{"formula": "YAl3C3", "sg": "P63/mmc", "case": "(10-11) surface, terminated by half a plane of Y over AlC", "xc": "r2SCAN", "surface energy [J/m2]": 2.76}
{"formula": "Ga2SiTe", "sg": "I-42d", "case": "(101) surface, ending in half a plane of Ga over Te", "xc": "r2SCAN+rVV10", "surface energy [J/m2]": 0.85}
{"formula": "LiEu4(CN2)3I3", "sg": "P63/mmc", "case": "(11-22) surface, ending in half a plane of Eu over half a plane of I, half a plane of N, half a plane of LiC, half a plane of N, half a plane of I, half a plane of Eu and N", "xc": "r2SCAN", "surface energy [J/m2]": 0.51}
{"formula": "TiO2(B)", "case": "(010) surface, terminated by TiO2 over TiO2", "measured": "TiO2 (rutile, P42/mnm): mean surface energy 2.2 J/m² (surface enthalpy)", "xc": "r2SCAN", "surface energy [J/m2]": 0.91}
{"formula": "SrSnTeO6", "sg": "P312", "case": "(2-1-12) surface, terminated by O over O and SrSnTeO2", "xc": "r2SCAN", "surface energy [J/m2]": 1.08}
{"formula": "orthorhombic perovskite TbFeO3", "case": "(001) surface, terminated by 2 O over O", "xc": "r2SCAN+U", "surface energy [J/m2]": 1.52}
{"formula": "UPtGa5", "sg": "P4/mmm", "case": "(001) surface, terminated by half a plane of Pt over 2 Ga", "xc": "r2SCAN", "surface energy [J/m2]": 1.34}
{"formula": "Pb6S5", "sg": "C2/m", "case": "(131) surface, terminated by Pb6S5 over Pb6S5", "xc": "r2SCAN+rVV10", "surface energy [J/m2]": 0.34}
{"formula": "NiSnTeO6", "sg": "P-31c", "case": "(10-10) surface, terminated by NiO2 (out of NiTeO4) over TeO2 (out of NiTeO4) and Sn2O4", "xc": "r2SCAN+U", "surface energy [J/m2]": 1.42}
{"formula": "HfTi6Sn4", "sg": "R-3m", "case": "(01-12) surface, ending in Sn over 2 Ti", "xc": "r2SCAN", "surface energy [J/m2]": 1.45}
{"formula": "Cu6Ge", "sg": "R-3m", "case": "(0001) surface, terminated by half a plane of Ge over Cu", "xc": "r2SCAN", "surface energy [J/m2]": 1.39}
{"formula": "Ba3YRu2O9", "sg": "P63/mmc", "case": "(10-10) surface, terminated by half a plane of Ba2Y2 over O", "xc": "r2SCAN", "surface energy [J/m2]": 1.33}
{"formula": "WMnIr6", "sg": "P4/mmm", "case": "(201) surface, ending in WMnIr6 over WMnIr6", "xc": "r2SCAN", "surface energy [J/m2]": 2.67}
{"formula": "NaBS2", "sg": "R-3c", "case": "(0001) surface, ending in NaBS2 over NaBS2", "xc": "r2SCAN", "surface energy [J/m2]": 0.18}
{"formula": "BaZnO2", "sg": "Cmcm", "case": "(100) surface, terminated by BaZnO2 over BaZnO2", "xc": "r2SCAN", "surface energy [J/m2]": 1.10}
{"formula": "double perovskite Ba2DyNbO6", "case": "(110) surface, terminated by 2 O over Ba2DyNbO2", "xc": "r2SCAN", "surface energy [J/m2]": 1.42}